First-principles data

compound & space group & functional & density of states within about 0.2 eV of the Fermi level [states/eV per atom] \\
\hline
Sc2CS & R-3m & r²SCAN-L & 0.039 \\